First-principles data

[DFT-r2SCAN] AgMn4O8 (I4/m): formation enthalpy = -1.84 eV per atom
[r²SCAN+rVV10] Ba2SnTe5 (Pnma), (011) surface, ending in Ba over 2 Te: electron work function = 4.46 eV